Crystal  Space group  System  Method  Remark  Result
gas-phase reaction Ni(dmap)2 + HF → NiF(dmap) + Hdmap  -  dmap: 1-dimethylamino-2-propoxo  PBE0-D3(BJ)  a ground state's spin is unsure  magnitude of the transition state's imaginary frequency 124 cm-1; F-H distance in the transition state (breaking bond) 1.390 Å; Ni-O distance in the transition state (breaking bond) 2.118 Å; O-H distance in the transition state (forming bond) 1.043 Å; Ni-F distance in the transition state (forming bond) 2.145 Å
O_i in amorphous InGaZnO4 with a low mass density of 5.24 g/cm³  -  site where the 0 charge state forms a peroxide anion, each O coordinated to two In, at 2.15 and 2.43 Å for one O and 2.15 and 2.23 Å for the other  r2SCAN  a learned potential made the glass; not checked against measurements, and a related check on crystals missed; a single hole may be bound too weakly; one site in one model; includes a lasting rearrangement of the glass  transition level below conduction band (0/-1) 0.80 eV; transition level below conduction band (-1/-2) 1.12 eV; transition level above valence band (0/-1) 0.66 eV; transition level above valence band (-1/-2) 0.34 eV
an isolated pair of neutral Al and Co atoms  -  lowest electronic state found, spin-unrestricted  scalar-relativistic r²SCAN  -  net number of unpaired spins (2 Å apart) 2
pristine NiSi(010) in the Pnma setting with b as the smallest lattice parameter  -  Si atom (bonded to 3 C and Cl) of intact adsorbed SiMe3Cl, coverage 0.89 × 10¹⁴ cm⁻²  r²SCAN ΔSCF on r²SCAN+rVV10 geometries  its lab check passed, but had no case like this; the thin slab distorts; the surface is metastable, as it has a lower form; at best metastable, as a reacted form is lower; the hole is probably overscreened in this small cell  core-level Si 2p3/2 binding energy (from the Fermi level, calibrated to one measured line) 101.58 eV; core-level Si 2p3/2 binding-energy shift (relative to the substrate's own line) 2.01 eV; final-state (screening) part of the Si 2p3/2 shift (relative to the substrate's own line) 1.81 eV
unpassivated silicon (100) in the p(2×2) tilted-dimer structure  -  C atom (bonded to 2 H, O and C) of intact adsorbed EtOH, coverage 0.85 × 10¹⁴ cm⁻²  r²SCAN ΔSCF on r²SCAN+rVV10 geometries  less sure, as electrons probably drifted into a level that the hole pulls down  core-level C 1s binding energy (from the vacuum level of the adsorbate-free surface, calibrated to one measured line) 292.32 eV
the gas-phase reaction Ge2H6 + H2O → GeH2(GeH3)(OH) + H2  -  -  transition-state theory on r²SCAN-D4//PBE0-D3(BJ)  not checked against measurements; the barrier from the reactants' complex may be much higher  log10 of the rate per molecule in s⁻¹ under 100 Pa of the co-reactant (200 °C) -16.5; log10 of the rate per molecule in s⁻¹ under 100 Pa of the co-reactant (300 °C) -13.0; log10 of the rate per molecule in s⁻¹ under 100 Pa of the co-reactant (400 °C) -10.5
tetragonal MoSi2  I4/mmm  Ni in an interstitial position (Ni(i))  RPBE on r²SCAN geometries  not checked against measurements; may not be converged with the cell's size  solution energy (against bulk Ni) 1.70 eV
cubic GaSb  F-43m  intrinsic SF on (111), free-electron density of 2×10²⁰ /cm³  PBEsol on r²SCAN geometries  not checked against measurements  fault energy 46.5 mJ/m²
gaseous InMePh  -  name: methyl(phenyl)indium  ωB97X-D3(BJ)  -  zero-point energy 3.420 eV
4H-SiC(0001), with one H on each top Si atom, after adsorbing 4.1 HCl per nm²  -  surface area of 0.98 nm² per cell  rev-vdW-DF2//r²SCAN+rVV10  a rebuilt layer, which a real surface needn't reach; on the hexagonally stacked one of this polytype's two terraces; r2SCAN+rVV10 missed its lab check on level shifts  shift of the vacuum level from the unmodified surface (against the potential deep in the slab) 0.45 eV
HCOOH adsorbed on Ru(0001) precovered with 1 ML H in fcc hollows  -  molecular adsorption, coverage 0.99 nm⁻²  vdW-DF2  not checked against measurements  adsorption energy (negative if bound) -0.23 eV
monoclinic (P21/c) ZrO2 with Y on 12.5% of the cation sites and compensating vacancies on 3.12% of the O sites, with the dopants filling adjacent cation planes in turn, normal to the polar phase's a axis  -  Zr28Y4O62 supercell, zero stress  r²SCAN+rVV10  -  monoclinic angle 98.8 degrees; volume per cation site 35.76 Å³
clean (100) surface of TiN  -  reaction Mo(NMe2)4 → C8H23MoN4* + H* (by C-H scission, on the surface's metal atoms; Mo(NMe2)4 = tetrakis(dimethylamido)molybdenum) at a full inhibitor layer of aniline (bound by aniline → C6H6N* + ½ H2; 4.5 per nm²), less one molecule per cell,, A = 1.78 nm² per cell  rev-vdW-DF2//r²SCAN+rVV10  not checked against measurements; from a constrained structure, not a true saddle  transition-state energy (relative to the separated reactants) 1.15 eV; activation barrier (from the adsorbed state) 1.83 eV; shift of the transition-state energy by the inhibitor (inhibited less uninhibited surface, each at its best site) 3.59 eV
formation of H2 and Ge(OH)3(SiH3) from H2O and GeH(OH)2(SiH3) in aqueous solution  -  1 mol dm⁻³ in pure water, undissociated forms, no explicit solvent  ωB97M-V/C-PCM//B3LYP-D4  checked against only a few measurements  Gibbs energy of reaction at 25 °C -29.4 kJ/mol
gas-phase negative ion formation via e⁻ + SbOCl → SbO⁻ + Cl  -  -  CCSD(T)//ωB97X-D3(BJ)  not checked against measurements  thermochemical threshold energy at 0 K 1.91 eV
gaseous SOF  -  name: fluorooxosulfur  ωB97M-V//ωB97X-D3(BJ)  -  S 3p share of the orbital emptied by vertical ionization 58 %; O 2p share of the orbital emptied by vertical ionization 33 %; F 2p share of the orbital emptied by vertical ionization 7 %; root-mean-square radius of the orbital emptied by vertical ionization 1.4 Å
rock salt ZnO with Be on 16.7% of the cation sites  -  stress-free, one quasi-random Zn40Be8O48 cell  r²SCAN+rVV10  -  volume per cation site 19.00 Å³
N occupying the oxygen site in amorphous 2:3:1 In-Ga-Zn oxide  -  in place of an O atom that was bonded to two Ga (1.86, 2.06 Å) and two In (2.20, 2.23 Å)  HSE06  a learned potential made the glass; not checked against measurements, and a related check on crystals missed; a single hole may be bound too weakly; one site in one model  effective correlation energy U -0.61 eV
the reaction SiCl3N(C(CH3)(NCH3))(CH3)* → SiCl2N(C(CH3)(NCH3))(CH3)* + Cl* on Ru/Si-terminated CsCl-type RuSi(110)  -  -  r²SCAN+rVV10//rev-vdW-DF2  not checked against measurements; an adsorbed state has a lower form, perhaps behind a barrier; a lower, chelated state may have been missed  reaction energy (each species adsorbed separately) -1.22 eV
sinoite (N2OSi2)  -  substitutional Zn impurity at the Si site (Zn(Si)), charge -1, spin 1/2, about C1 symmetry, nucleus: N with 2 Si at 1.65 to 1.67 Å and 1 Zn at 1.93 Å, 3.02 Å from the atom with the most spin  HSE06  -  net p spin on the atom (in its PAW sphere) 0.039 electrons
regular O atom near the a-Al2O3/a-In3GaZn2O8 interface  -  3.9 Å into the amorphous In3GaZn2O8 from interface 1, total charge +1, reaction: O-H → H on another O, sought towards the channel's middle  HISS  one path at one site in one model; may include a change elsewhere in the stack; more than one step, with one saddle converged; the products have a lower arrangement; not checked against measurements  reverse barrier 0.38 eV
gas-phase dissociative ionization e⁻ + Ni(CO)2(PMe3) → Ni(CO)2⁺ + PMe3 + 2 e⁻  -  -  PBE0-D3(BJ)//ωB97X-D3(BJ)  not checked against measurements; the double hybrid and the other functionals disagree  thermochemical threshold energy at 0 K 9.11 eV
interstitial F in amorphous In-Zn oxide (In:Zn = 1:2)  -  at a site where it rests at charge -1 as a fluoride ion, with F bonded to In at 2.16 Å, In at 2.23 Å, Fermi level at the conduction band minimum, against ½F2  r2SCAN  a learned potential made the glass; not checked against measurements; one site in one model  formation energy (charge -1) -3.06 eV
the gas-phase dissociation CF3CH2CH3 → CF3 + C2H5  -  parent molecule: 1,1,1-trifluoropropane  r²SCAN-D4//ωB97X-D3(BJ)  not checked against measurements  bond dissociation energy at 0 K 3.93 eV